Simulation summary

PBEsol predicts that TiTaSi2 in P-6m2 has a unit-cell parameter a of 2.907 Å and a c of 8.265 Å.